First-principles data

[PBEsol] Ca₂SnSb in Amm2, +1.6% biaxial strain in the (010) plane: density of states within about 0.2 eV of the Fermi level = 0.602 states/eV per atom, mean Fermi velocity = 4.811 10⁵ m/s, mean in-plane stress, positive in tension = 1.202 GPa
[LDA] NbOSe in Cmmm: density of states within about 0.2 eV of the Fermi level = 0.539 states/eV per atom
[PBE] HfV₃Si₃Ge in Pm: density of states within about 0.2 eV of the Fermi level = 0.848 states/eV per atom, spin polarisation near the Fermi level = 14.97 %, largest spin moment on one atom = 0.582 μB
[PBEsol] MgCu2-type lanthanum dialuminide: density of states within about 0.2 eV of the Fermi level = 0.642 states/eV per atom, shear modulus (Hill average) = 48.62 GPa, Young's modulus (Hill average) = 119.0 GPa, elastic constant C11 = 146.5 GPa, elastic constant C12 = 34.35 GPa, elastic constant C44 = 44.20 GPa [experiment: C11 144 GPa]
[PBE] YNiGe3 in Cmmm, on the lattice of YNiSi3 (remark: doubtful): density of states within about 0.2 eV of the Fermi level = 0.253 states/eV per atom
[vdW-DF2] FeNiB₂ in Amm2, +2.25% shear strain between [001] and [010]: density of states within about 0.2 eV of the Fermi level = 0.374 states/eV per atom, mean Fermi velocity = 3.573 10⁵ m/s, spin polarisation near the Fermi level = 12.56 %, largest spin moment on one atom = 1.185 μB
[PBE] platinum monogermanide (PtGe) in F4̄3m, on the lattice of SnGe: density of states within about 0.2 eV of the Fermi level = 0.616 states/eV per atom, mean Fermi velocity = 6.272 10⁵ m/s
[PBE+D3(BJ)] In₄S₃Te₃ in C2/m: density of states within about 0.2 eV of the Fermi level = 0.214 states/eV per atom
[rev-vdW-DF2] La₂NiSnO₆ in P4/mmm, at 6 GPa: density of states within about 0.2 eV of the Fermi level = 0.155 states/eV per atom, spin polarisation near the Fermi level = 7.84 %, largest spin moment on one atom = 0.526 μB
[PBE] CoNiSe₂ in P3̄m1, at 2.5 GPa: density of states within about 0.2 eV of the Fermi level = 0.817 states/eV per atom, mean Fermi velocity = 3.337 10⁵ m/s
[PBEsol] rock-salt HgTe in Fm-3m, at 0.5 GPa: density of states within about 0.2 eV of the Fermi level = 0.552 states/eV per atom, mean Fermi velocity = 8.833 10⁵ m/s, enthalpy relative to the P3221 structure = 26.80 meV/atom
[PBEsol] RuCu in Cmmm: density of states within about 0.2 eV of the Fermi level = 1.281 states/eV per atom, mean Fermi velocity = 3.542 10⁵ m/s